4H-SiC [P63mc], +3.6% shear strain between [11-20] and [1-100] by GGA-PBE -> calculated Eg 2.0 eV [experiment: unstrained SiC (4H, P63mc): band gap = 3.26 eV (indirect)]
Ti3Co2Ni2Si5 [Pmm2], +3% biaxial strain in the (001) plane by GGA-PBE -> mean density of states in a window of roughly ±0.4 eV centred on EF 0.466 states/eV per atom, strain energy 19.14 meV/atom, ⟨σ∥⟩ (tension positive) 6.917 GPa
CuAgBr2 [P-4m2] by GGA-PBEsol -> calculated Eg 0.3 eV
AgTlGe2O6 [R-3] by HSE -> calculated Eg 2.0 eV